Computed values

1. RuOF4* + B* -> RuOF3* + BF* on Ru (0001): optB88-vdW//rev-vdW-DF2 (remark: this method puts whole depositions too far uphill) reaction energy (each species adsorbed separately) -1.76 eV